First-principles data

GeTe₂Y₃ (C2/m, #12) by PBEsol → K_0 67 GPa
HfNi₈Ti (P4/m, #83) by HSE06 → K_0 195 GPa
As₃Co₄Mg₂P (Amm2, #38) by r²SCAN (remark: doubtful) → K_0 123 GPa
BaCuO₂ (P3₁21, #152) by PBEsol → K_0 84 GPa [expt.: BaCuO2 (Im-3m): bulk modulus = 114 GPa]
Cs₄Se₅Te (Cm, #8) by PET-OMAD-S+D3(BJ) (machine-learned potential) → K_0 20 GPa
Sc3Ru3Ge2Si (P-62m) by PBEsol → K_0 165 GPa
Al₂Lu₅NSc (I4mm, #107) by r²SCAN → K_0 75 GPa
O₆Sc₃V (R3, #146) by PET-OMat-S (machine-learned potential) → K_0 176 GPa